First-principles data

compound  space group  method  energy of formation [eV/atom]
Au2HfSSe2  C2/m  rSCAN  -0.7